| compound | system | theory | remark | result |
|---|---|---|---|---|
| polar-oriented Al0.25Ga0.75N with SiO2 overlayers | Ga dangling bond (backed by three N) with added F (charge 0; 0.2 Å into the Al0.25Ga0.75N from the interface at the metal face (0001) of Al0.25Ga0.75N; nearest its centre are F at 1.0 Å, Ga at 1.0 Å and N at 2.0 Å) in a stack | PBEsol on HSE06 geometries | atoms' shifts narrowly missed their lab check; one small model of the interface | initial-state shift in the 2p binding energy of one gallium atom caused by the defect centered 3.5 Å away 0.03 eV; initial-state shift in the 2p binding energy of one aluminum atom caused by the defect centered 3.6 Å away 0.03 eV; initial-state shift in the 1s binding energy of one nitrogen atom caused by the defect centered 3.8 Å away 0.10 eV; initial-state shift in the 1s binding energy of one oxygen atom caused by the defect centered 3.9 Å away 0.00 eV; initial-state shift in the 2p binding energy of one aluminum atom caused by the defect centered 4.0 Å away 0.16 eV; initial-state shift in the 2p binding energy of one gallium atom caused by the defect centered 4.1 Å away 0.22 eV |
| polar-oriented GaN with SiO2 overlayers | Ga dangling bond (backed by three N) with Ge in place of the Ga (charge +2; 1.2 Å into the GaN from the interface at the Ga face (0001) of GaN; nearest its centre are Ge at 0.0 Å, N at 1.8 Å and N at 1.8 Å) in a stack | PBEsol on HSE06 geometries | atoms' shifts narrowly missed their lab check; one small model of the interface | initial-state shift in the 2p binding energy of one gallium atom caused by the defect centered 3.0 Å away 1.25 eV; average initial-state Ga 2p BE shift due to the defect for the 2 atoms in the lower-valued of 2 groups 3.2 Å from its center 1.04 eV; mean defect-induced chemical shift of the gallium 2p binding energy (initial state, 2 atoms, higher-valued of 2 environments at 3.2 Å from the defect centre) 1.12 eV; defect-induced ΔEB(Ga 2p) (initial state, one atom 3.3 Å from the defect center, lower of 2 distinct values there) 1.03 eV; change in Ga 2p binding energy on introducing the defect (initial-state model, single atom, higher in value of 2 kinds of site 3.3 Å from the defect centre) 1.19 eV; initial-state shift in the 1s binding energy of one oxygen atom caused by the defect centered 3.4 Å away 1.18 eV |
| amorphous Al2O3 on amorphous InGaZnO4 | interstitial O (charge -2; 6.4 Å into the amorphous InGaZnO4 from the interface; nearest its centre are O at 0.0 Å, Ga at 1.9 Å and In at 2.1 Å) in a stack | PBEsol on HSE06 geometries | atoms' shifts narrowly missed their lab check; one small model of the interface; includes a wider rearrangement of the stack | initial-state shift in the 2p binding energy of one gallium atom caused by the defect centered 1.9 Å away -0.80 eV; initial-state shift in the 3d binding energy of one indium atom caused by the defect centered 2.1 Å away -0.74 eV; initial-state shift in the 3d binding energy of one indium atom caused by the defect centered 2.2 Å away -0.09 eV; initial-state shift in the 3d binding energy of one indium atom caused by the defect centered 2.5 Å away -0.54 eV; initial-state shift in the 1s binding energy of one oxygen atom caused by the defect centered 2.5 Å away -0.76 eV; initial-state shift in the 1s binding energy of one oxygen atom caused by the defect centered 2.6 Å away -0.76 eV |